Calculated properties

Formula & Symmetry & System & Method & Outward relaxation perpendicular to the vicinal surface relative to the bulk-terminated position [Å] & Mean signed deviation of bond lengths from their bulk values [%] \\
\hline
ruthenium monoaluminide & Pm-3m, cubic & step along [010] on the Al-terminated (100) surface, unreconstructed, one layer high, from the vicinal (301) surface with terraces 8.9 Å wide, lowest-energy edge termination in PBEsol at midway chemical potentials, whose least coordinated atom is Al with 6 neighbours, with 0.5 more Al atoms per period than the crystal and its terraces would have, for the Al atom with 12 neighbours within 3.09 Å & PBEsol & -0.06 & -1.0 \\